Simulation summary

formula & symmetry & system & method & remark & result \\
\hline
cubic RhAl & #221 & argon trapped by the aluminum vacancy & RPBE on rescaled r²SCAN geometries & not checked against measurements; the small cell strains the interstitial, raising its energy & log₁₀(N$_{vac}$/N$_{host}$) for a trapped Ar fraction of 0.5 at T = 100 °C -88.3; log₁₀(N$_{vac}$/N$_{host}$) for a trapped Ar fraction of 0.5 at T = 400 °C -48.7; log₁₀(N$_{vac}$/N$_{host}$) for a trapped Ar fraction of 0.5 at T = 800 °C -30.4 \\
cubic Rh & #225 & Mn impurity on the (111) surface, referenced to manganese replacing a surface-layer rhodium atom in the middle of the terrace, one solute per 8.0 Å of step, on unreconstructed vicinal (332) with terraces of width 12.3 Å and close-packed B steps exposing triangular microfacets & LDA on rescaled PBEsol geometries & not checked against measurements; a single point with large forces left, so relaxing it would change the energy & relative energy of the solute on a step-edge Rh lattice site -0.18 eV; E$_{site}$ (solute replacing top-layer Rh at the step foot) -0.05 eV; E$_{site}$ (solute adatom attached to the step, μ_Rh = E$_{bulk}$ per atom) 0.22 eV; site energy as a terrace adatom (extra Rh atom referenced to the bulk) 1.06 eV \\
theta-Al$_{2}$O$_{3}$ & - & nitrogen-vacancy pair ($\mathrm{N_{O}}$–$\mathrm{Va_{Al}}$), charge -3, spin 1/2, on the Al site with 4 O at a mean 1.77 Å and the O site with 3 Al at a mean 1.83 Å, about Cs symmetry, nucleus: Al with 4 O at 1.75 to 1.78 Å, 4.25 Å from the atom with the most spin & PBEsol on HSE06 geometries & the isotropic part lacks core polarization & a$_{iso}$(²⁷Al) 7.55 MHz; b(²⁷Al) = (A$_{∥}$ − A$_{iso}$)/2 0.83 MHz \\
zircon-type HfSiO$_{4}$ & - & phosphorus-vacancy pair ($\mathrm{P_{Si}}$–$\mathrm{Va_{O}}$), charge 0, spin 1/2, about Cs symmetry, nucleus: Hf with 7 O at 2.11 to 2.28 Å, 3.58 Å from the atom with the most spin & PBEsol on HSE06 geometries & hardly checked against measurements for such a metal; this charge is never the stable one; the orbital term is left out, and may be large; the isotropic part lacks core polarization & isotropic hyperfine coupling constant of ¹⁷⁷Hf 86.0 MHz; axial part (A∥ − A$_{iso}$)/2 of the ¹⁷⁷Hf hyperfine tensor 7.84 MHz \\
clean monoclinic HfO$_{2}$($\bar{1}$11) surface & - & one impact of a neutral 25 eV Ar atom, θ = 30°, impact parameters 1.97 Å to O at 1.0 Å below the top and 0.48 Å to Hf at 1.5 Å below the top, T = 0 K, depth z positive into the slab from the highest host atom, z < 0 above it & r²SCAN molecular dynamics & one trajectory, not a mean & net potential-energy increase ΔE$_{p}$ after 134.3 fs 7.55 eV; net potential-energy increase ΔE$_{p}$ after 218.3 fs 5.33 eV \\
aqueous cleavage of the Si-Si bond of SiH-Si at a corner of a ten-atom cage cut from silicon and capped with H, as on a (111) face (a cluster model of silicon) by F⁻ with NH4⁺ & - & with 3 extra waters treated explicitly, 1 mol L⁻¹ preassembled etchant, direct pathway involving no adduct & r²SCAN-D4/SMD//B3LYP-D4 & this method missed its lab check; rough, as its top isn't a saddle; B3LYP-D4 and ωB97M-V disagree, so the saddle may be misplaced & overall free-energy barrier ΔG‡ (25 °C, largest climb from the reactants or any earlier minimum) 120.4 kJ mol⁻¹; log10 of the Eyring rate constant per bond (s⁻¹) at 25 °C and 1 M preassociated etchant -8.3 \\
amorphous oxide with a metal composition of In:Ga:Zn = 2:3:1 & - & In atom (neighbours O at 2.15, 2.20, 2.21, 2.21 and 2.45 Å; H at 1.83 Å; nearest metal In at 3.00 Å; 1.83 Å from the defect) at an O vacancy holding two H (charge 0; as two H on metals; the missing O was bonded to 1 In and 2 Ga; nearest metals Ga at 1.8 Å, In at 2.2 Å, Ga at 2.4 Å, Ga at 3.4 Å and Ga at 3.8 Å) & r²SCAN & such values missed their lab check, which had only other elements; a learned potential made the glass & nuclear quadrupole interaction constant C_Q(¹¹⁵In) -267 MHz; asymmetry η$_{Q}$ of the quadrupole coupling tensor 0.27 \\
Si & - & platinum-sulfur pair ($\mathrm{Pt_{Si}}$–$\mathrm{S_{Si}}$), charge -1, spin 1/2, about Cs symmetry, nucleus: Pt with 4 Si at 2.35 to 2.79 Å and 1 S at 2.40 Å, part of the defect and with the most spin & HSE06 & transition-metal guests' couplings missed their lab check; this charge is never the stable one; much of the isotropic part may be the PAW potential's error; the orbital term is left out, and may be large & ¹⁹⁵Pt isotropic hyperfine constant -270 MHz \\